1. Ni8Co4Fe in C2/m, (1 0 0) face, 11.7 Å film: HSE calculated band gap 0.0 eV
2. OsHCl6 in C2/m, Tc substituting for Os, 1 in 4: HSE12 calculated HOMO-LUMO gap 1.310 eV, total magnetic moment per cell 1 μ_B, largest atomic spin magnetic moment 1.862 μ_B
3. Ba2SbSnP in P21/m, (0 1 0) face, 4.6 Å film: HSEsol ionisation energy 4.0 eV
4. AlCdCuS3 in Cm, (0 1 0) face, 7.6 Å film: r²SCAN+D3(BJ)-ATM calculated direct band gap 1.832 eV